Simulation summary

Task: estimate the DD-PBE0 result for substitutional B at the Σ5 (310)[001] symmetric tilt grain boundary in diamond-structure Si (charge state -1, one solute atom per 0.94 nm²) (remark: not checked against measurements; no finite-size charge correction).
Answer: segregation energy from a substitutional site in bulk Si (negative if bound) (most stable site) -0.19 eV